Simulation summary

With vdW-DF2, we obtain for RuCoNi in P21/m (+1% isotropic strain within the (100) plane) a net magnetization of 0.53 μB/atom. Calculations on HfRuTi2O8 in C2/m with TPSS yield a net magnetization of 0.04 μB/atom. In the lab, Mn3Ga (tetragonal D0_22, I4/mmm) shows a saturation moment per atom of 0.25 μB (approximate value). Calculations on Mn3Ga in Pm-3n with DFT-PBEsol (remark: not the ground state; doubtful) yield a net magnetization of 0.26 μB/atom. Calculations on CrCdTe2 in R3m (on the lattice of CrMnTe2) with DFT-PBEsol yield a net magnetization of 1.00 μB/atom. Calculations on B2 iron monoaluminide (-0.8% isotropic strain within the (001) plane) with DFT-PBEsol yield a net magnetization of 0.36 μB/atom. Calculations on RuNi in P3m1 with DFT (LDA) yield a net magnetization of 0.00 μB/atom. Calculations on Gd2CuO4 in I4/mmm with DFT-PBE yield a net magnetization of 2.00 μB/atom. With DFT (r2SCAN), we obtain for barium nickel tungstate (Ba2NiWO6) in Fm-3m a net magnetization of 0.00 μB/atom. With hybrid DFT (HSE06), we obtain for BaFe2HfO6 in P4/mmm (with the lattice vectors of BaAl2HfO6) a net magnetization of 1.00 μB/atom. Calculations on W2RhCoAl4 in R-3m (at 12 gigapascals) with WC yield a net magnetization of 0.32 μB/atom. Calculations on Sr3MgCoO6 in R-3c (moments aligned ferromagnetically) with PBE+U yield a net magnetization of 0.43 μB/atom. With DFT-PBEsol, we obtain for IrNi3 in Pmm2 (remark: doubtful) a net magnetization of 0.58 μB/atom. With LAK, we obtain for Ba2ZrRuO6 in Fm-3m (at 1.5 gigapascals) a net magnetization of 0.20 μB/atom. Calculations on PdIrCo4Pt2 in P2/m with DFT-PBEsol yield a net magnetization of 1.06 μB/atom. With DFT-PBEsol, we obtain for Co4Cu in Cm (uniaxially strained by -3% along [100]) a net magnetization of 1.24 μB/atom. Calculations on eta-carbide W3Fe3C with DFT-PBE yield a net magnetization of 0.08 μB/atom. With DFT-PBEsol, we obtain for Ir5CoAl6 in Cmmm a net magnetization of 0.05 μB/atom. With hybrid DFT (HSE06), we obtain for Li2VSe2 in P-4m2 (moments aligned ferromagnetically) a net magnetization of 0.60 μB/atom. With PBE+U, we obtain for Fe2Mn3V4O18 in P-1 a net magnetization of 0.04 μB/atom. With DFT-PBEsol, we obtain for TaCoW2 in F-43m (under biaxial strain of +3% in the (001) plane, other dimensions fixed) (remark: not the ground state) a net magnetization of 0.42 μB/atom. With DFT (LDA), we obtain for MnFeAlAs in P21 ([100] axis strained by +2%, remaining dimensions unchanged) a net magnetization of 0.74 μB/atom. Calculations on Co3PO4F3 in R3 with vdW-DF-cx yield a net magnetization of 0.82 μB/atom. With DFT (LDA), we obtain for nickel iodide (NiI2) in R-3m (at 3 gigapascals) a net magnetization of 0.47 μB/atom. Calculations on paraelectric hexagonal ScMnO3 with DFT-PBE yield a net magnetization of 0.77 μB/atom.